| Crystal | Space group | Case | Theory | Electron work function [eV] |
|---|---|---|---|---|
| trigonal Li2 Si3 Zn1(11-20) slab | #156 | 8.1 Å thick film | DFT-PBEsol | 3.96 |